DFT results

[r²SCAN] Ti substituting for Ni at the (111)[1-10] Σ3 symmetric tilt grain boundary in fluorite-type NiSi2, most stable site, one solute atom per 0.88 nm² (remark: a lower, rearranged form isn't counted): distance between the titanium solute and its closest silicon neighbor = 2.48 Å, distance between the titanium solute and its closest nickel neighbor = 2.83 Å, Ti solute charge from Bader analysis = 1.28 e, titanium solute atomic volume from Voronoi analysis = 16.9 Å^3